Simulation summary

Dy2O3 [Ia-3], Zr on Dy's site, on the 8a site with 6 O neighbours at a mean 2.28 Å by DD-RSH-CAM (remark: less sure for a partly filled d or f shell; a lower state may be missing; the host's gap may be too wide; this method missed its lab check) -> transition level ε(+1/0) measured from the VBM 6.08 eV, transition level ε(+1/0) measured down from the CBM 0.66 eV, transition level ε(0/-1) measured from the VBM 6.40 eV, transition level ε(0/-1) measured down from the CBM 0.33 eV
reaction Al(C2H5)2(Cp)* → Al(C2H5)2* + (Cp)* on Al/Sc-terminated Al3Sc(111) by harmonic transition-state theory on RPBE//rev-vdW-DF2 -> log10 of the reverse rate coefficient in s⁻¹ per surface site at 300 °C, for unit coverages of the reacting species -0.6, log₁₀ of the surface reaction probability per collision from the gas phase at 300 °C -10.0
isolated Hf atom on defective free-standing ML 1H-WSe2 (one V_Se, upper Se sublayer), relaxed adsorption geometry, approach from above by r²SCAN+rVV10 (remark: this method missed its lab check) -> h above the central plane of the sheet 1.96 Å
diamond (C), H_i–C_i center, charge +1, Cs symmetry, local vibrational mode: the 3rd highest of 6 found about its light atoms, a bend or wag of H across its bond to C by r²SCAN -> mode kinetic energy fraction on the defect H 0.51, mode kinetic energy fraction on the defect C 0.27, fractional contribution to the mode kinetic energy from one C neighbor 1.30 Å from the defect's C 0.20, angular deviation from ⟨100⟩ of the motion of the hydrogen atom in the defect 13 deg